Computed values

Formula, Symmetry, Case, Theory, Remark, Result
Ga2O3 (amorphous), -, "O atom (bonded to 3 Ga; 3.35 Å from the defect) at interstitial H (charge +1; as a hydroxyl; nearest metals Ga at 2.3 Å, Ga at 2.4 Å, Ga at 2.5 Å, Ga at 2.7 Å and Ga at 3.1 Å)", r²SCAN, such values missed their lab check; a learned potential made the glass, quadrupole coupling C_Q of ¹⁷O 5.54 MHz; field-gradient asymmetry η 0.61
wurtzite ZnO, -, "H_i-Va_Zn associate, most favourable atomic arrangement for each defect charge", HSEsol, not checked against measurements, lowest principal value of the elastic dipole (positive if it expands the crystal) (charge 0) -0.3 eV; middle principal value of the elastic dipole (positive if it expands the crystal) (charge 0) 1.0 eV; highest principal value of the elastic dipole (positive if it expands the crystal) (charge 0) 1.7 eV
CH3C(CH)O adsorbed on Ir(211), -, -, r2SCAN+rVV10//rev-vdW-DF2, the same calculation in rev-vdW-DF2 missed its lab check, "formation energy (against CH4(g), H2O(g) and H2(g)) 1.98 eV"
"Si(100)-(2×1), with one H on each dimer atom", -, "etch step (*Si)2(*SiH)SiF + HF(g) → (*Si)(*SiH)SiF2 + *SiH (HF breaking the Si-Si back bond; biaxially strained by -2%), 1.14 nm² cell", transition-state theory on HSE06-D3(BJ)//r2SCAN+rVV10 with a ωB97M-V cluster correction, r2SCAN+rVV10 missed its lab check on barriers, "log10 of the rate of crossing the barrier in s⁻¹ (from the gas at 1 Torr, per free site, 25 °C) -20.5; log10 of the rate of crossing the barrier in s⁻¹ (from the gas at 1 Torr, per free site, 250 °C) -10.4; log10 of the rate of crossing the barrier in s⁻¹ (from the gas at 1 Torr, per free site, 600 °C) -4.9; log10 of the rate constant of crossing the barrier in s⁻¹ (from the adsorbed state, 25 °C) -15.8; log10 of the rate constant of crossing the barrier in s⁻¹ (from the adsorbed state, 250 °C) -3.6; log10 of the rate constant of crossing the barrier in s⁻¹ (from the adsorbed state, 600 °C) 2.9"
monoclinic HfO2, #14, "H_i-La_Hf associate, total magnetic moment 2 μB for q = +2 and 1 μB for q = +1", DD-r2SCAN, the same atoms are lower as another defect; such values missed their lab check, "effective phonon energy (charge +2, along the +2/+1 configuration coordinate) 26 meV; relaxation energy (charge +1, from the geometry of charge +2) 1.39 eV; Huang Rhys factor (charge +1, from the geometry of charge +2) 42; effective phonon energy (charge +1, along the +2/+1 configuration coordinate) 28 meV; emission width at 0 K (electron capture at charge +2) 0.55 eV"
4H-SiC, P63mc, "interstitial Ti, 4H polytype, charge +2, spin 1, about C3v symmetry, nucleus: Si with 4 C at 1.88 Å, 3.95 Å from the atom with the most spin, mean of 3 alike", DD-PBE0 on HSE06 geometries, -, net spin on the atom (in its Voronoi cell) 0.010 electrons
alpha-cristobalite SiO2(101) with a surface Cl concentration of 4.9 atoms nm⁻², -, "reaction Cl* + SiMe3(NMe2) → NMe2* + SiMe3Cl (SiMe3(NMe2) = (dimethylamino)trimethylsilane), 1.63 nm² slab cell, gas phase at 10 Pa", transition-state theory on r2SCAN+rVV10, this method missed its lab check on sticking probabilities, Arrhenius activation energy of the reaction from the adsorbed state (250 °C) 1.65 eV; log10 of the prefactor of the reaction from the adsorbed state in s⁻¹ (250 °C) 9.2; log10 of the rate constant of the reaction from the adsorbed state in s⁻¹ (250 °C) -6.7; log10 of the reverse rate constant in s⁻¹ (250 °C) -7.9; log10 of the reaction probability per collision (250 °C) -20.4
Cu_i in amorphous In2O3, -, "q = +1, E_F = E_g/2 above the VBM, average of the lowest-energy sites of all cells", PBEsol on r2SCAN geometries, not checked against measurements; a learned potential made the glass; charge or spin leaves the guest in some cells; this method may prefer other sites, solution energy (against bulk Cu) -1.34 eV; solution energy (against a free Cu atom) -5.41 eV
bare Cu(111), -, "Mo atom (in ClMoO2; bonded to 2 O and Cl, and to Cu of the surface) of the adsorbed product of the step MoO2Cl2 → MoO2Cl* + Cl*, coverage 1.14 per nm²", PBEsol ΔSCF on r2SCAN+rVV10 geometries, not checked against measurements; the product may have lower forms; less sure for a transition metal in a compound, "core-level Mo 3d5/2 binding-energy shift (relative to Mo bonded to 2 O and 2 Cl in gaseous MoO2Cl2, after adding the adsorbate-free surface's work function) -4.85 eV"
O segregated at the Σ5 (210)[001] symmetric tilt grain boundary in bcc Mo, -, Γ = 1/0.89 atoms/nm², r²SCAN, only its sign was checked against measurements, Rice-Wang change in the work of separation per solute atom (negative if embrittling) (solute at its most stable site on either fracture surface) -2.23 eV; change in the work of separation per area (solute at its most stable site on either fracture surface) -0.40 J/m²
KNbO3 crystallized in a perovskite lattice, -, "fully relaxed, space group R3m, pseudocubic a ≤ b ≤ c, single-domain response at constant strain, 0 K", GGA-PBEsol, "the same calculation in r2SCAN+rVV10 missed its lab check; the cell is polar, so this may be a frozen ferroelectric's response; one mode may be slightly unstable", lowest principal static permittivity 30.9; middle principal static permittivity 52.5; highest principal static permittivity 53.0
an isolated pair of neutral Ca and Tl atoms, -, "lowest electronic state found, head-on collision, by centre-of-mass energy", scalar-relativistic PBE0, "not checked against measurements; lacks spin-orbit coupling, which matters here", distance of closest approach (at 1 eV) 2.371 Å; distance of closest approach (at 3 eV) 2.123 Å; distance of closest approach (at 10 eV) 1.796 Å; distance of closest approach (at 30 eV) 1.481 Å; distance of closest approach (at 100 eV) 1.151 Å